Computed values

compound & symmetry & functional & energy of formation [eV per atom] \\
\hline
rhombohedral Sb8S3 & R-3m & r2SCAN+D4 & -0.08 \\
ZrNiSb & Pnma & DFT (r2SCAN) & -0.69 \\
monoclinic Zr2Tc3Si4 & P21/c & DFT (r2SCAN) & -0.79 \\
rhombohedral Sn7VO16 & R-3 & r2SCANh & -1.84 \\